Computed values

Calculations on SrSc₂NbO₆ [R32] (at 3 GPa) with GGA-PBE yield an electronic density of states at the Fermi level N(E_F) of 0.650 states/eV per atom.

With MACE-MPA-0 (machine-learned potential), we obtain for Cd2ZrHfO6 [P4/mmm] an atomic volume of 14 Å3/atom.

With GGA-PBE, we obtain for Sn2Si3Ge5 [R3m] (-1.5% biaxial strain in the (11-20) plane) an electronic density of states near the Fermi level (within about 0.2 eV) of 0.060 states/eV per atom, a strain energy E_s of 4.968 meV per atom and a direction-averaged in-plane stress σ_ip (positive for tension) of -2.035 GPa.

With r²SCAN, we obtain for Cr₂WHfN₄ [P3m1] (-3% biaxial strain in the (0001) plane) (remark: doubtful) an atomic volume of 9 Å3/atom.

In experiments on Au (Fm-3m), the density is 19.32 g/cm³ (cast). Calculations on Au [Im-3m] with GGA-PBEsol (remark: doubtful) yield a ρ of 18.84 g/cm3, an average nearest-neighbor distance of 2.825 Å and a mean Au-site bond distance (CN = 8) of 2.825 Å.

Calculations on Mo₃VSe₈ [Pmm2] with MS2 yield an electronic density of states near the Fermi level (within about 0.4 eV) of 0.268 states/eV per atom.

With TPSS, we obtain for HfSnSSe₃ [P3m1] (+2% biaxial strain in the (0001) plane) a computed direct band gap of 1.272 eV.

Calculations on WMoCo₆ [P-6m2] (+1% biaxial strain in the (0001) plane) with GGA-PBEsol yield an a-axis lattice constant of 5.101 Å, a unit-cell edge length c of 4.020 Å, a ρ of 11.61 g/cm3, an average nearest-neighbor distance of 2.480 Å, a minimum first-shell distance around W of 2.520 Å and a maximum first-shell W–neighbour separation r_max of 2.551 Å.

With LDA, we obtain for SnGe₂Se₃ [C2/m] (+0.75% biaxial strain in the (010) plane) a strain energy E_s of 1.065 meV per atom and a direction-averaged in-plane stress σ_ip (positive for tension) of 0.984 GPa.

Calculations on InAlSb₂ [P3m1] (+1% biaxial strain in the (0001) plane, other dimensions held) with GGA-PBEsol yield a strain energy E_s of 2.250 meV per atom and a direction-averaged in-plane stress σ_ip (positive for tension) of 1.113 GPa.

With r²SCAN, we obtain for La₄BiSb₃ [Pm-3m] (-2.25% uniaxial strain along [001]) an atomic volume of 35 Å3/atom.

Calculations on Li₂PdPbO₄ [I-4m2] with GGA-PBE yield a computed VBM–CBM gap of 0.0 eV.

Calculations on ZrCd3 [I4/mmm] (on the lattice of ZrAl3) with GGA-PBEsol yield an electronic density of states near the Fermi level (within about 0.2 eV) of 0.646 states/eV per atom.

With GGA-PBEsol, we obtain for AlB₃N₂As₂ [R3m] a ΔE_f of -0.3 eV atom⁻¹.

With rev-vdW-DF2, we obtain for TiSiC₂ [P3m1] a computed VBM–CBM gap of 1.1 eV.

With HSE06@PBE, we obtain for Ge3N4 [P31c] (+1% biaxial strain in the (0001) plane, other dimensions held) a computed direct band gap of 3.751 eV.

With GGA-PBE, we obtain for YSc2Al3N6 [Amm2] a computed VBM–CBM gap of 0.9 eV.

With r²SCAN, we obtain for MgCdHg₃ZnTe₆ [P1] an a-axis lattice constant of 7.514 Å, a lattice parameter b of 7.906 Å, a unit-cell edge length c of 7.909 Å, a ρ of 6.402 g/cm3, an average nearest-neighbor distance of 2.749 Å and a minimum first-shell distance around Mg of 2.776 Å.

Calculations on Sc3InGa2N6 [C2/c] with GGA-PBEsol (remark: doubtful) yield an electron effective mass of 0.59 m_0.

Calculations on Ga3PAsSb [Cm] with PBE+D3(BJ) yield a computed VBM–CBM gap of 0.3 eV.

Experimentally, LaH2 (Fm-3m) has a formation enthalpy of -210 kJ/mol. With PET-OMat-S (machine-learned potential), we obtain for LaH₂ [P4₂/mnm] a ΔE_f of -0.4 eV atom⁻¹.

Calculations on W₄VN₅ [I4/m] with LDA yield a net spin moment of 0.2 μB per atom.

With r²SCAN, we obtain for Ba₂ZnN₂ [I4/mmm] (-1% biaxial strain in the (100) plane) an electron effective mass of 0.70 m_0.

Calculations on ZrGeSi₄N₈ [Pm] with SevenNet-l3i5+D3(BJ) (machine-learned potential) (remark: without LO-TO splitting) yield a highest-frequency Γ mode without LO–TO splitting of 1032 cm-1.

Calculations on Al₂SbBr [Cm] with PBE+D3(BJ) yield a lowest zone-centre optic mode frequency (negative when imaginary) of -73.25 cm-1.

With r²SCAN, we obtain for In₃NP₂ [Pm] (-2.4% biaxial strain in the (001) plane) (remark: doubtful: the result may have an error that comes from the set-up or the analysis) a maximum first-shell In–neighbour separation r_max of 2.549 Å.

With PBEsol+D3(BJ), we obtain for NaInTe₂ [I4/mcm] (at 2 GPa) a reciprocal of the direction-averaged inverse hole effective mass of 0.443 m_0.

With LDA, we obtain for TiHfGe2Si2 [C2] an electronic density of states near the Fermi level (within about 0.2 eV) of 0.352 states/eV per atom.

With GGA-PBEsol, we obtain for PtPdGeSi [Pm] a ρ of 10.84 g/cm3, an average nearest-neighbor distance of 2.460 Å, an a-axis lattice constant of 5.678 Å, a lattice parameter b of 3.571 Å, a unit-cell edge length c of 6.077 Å and a conventional unit-cell parameter β of 90.01 degrees.

With LDA, we obtain for PbCr₂GeO₆ [P4mm] a net spin moment of 0.4 μB per atom.

With PBE+D3(BJ), we obtain for In₂SeS [R3m] an atomic volume of 27 Å3/atom.

With GGA-PBEsol, we obtain for Sn₂GeSiO₈ [Cmm2] (+3% biaxial strain in the (010) plane) a strain energy E_s of 30.87 meV per atom and a direction-averaged in-plane stress σ_ip (positive for tension) of 15.27 GPa.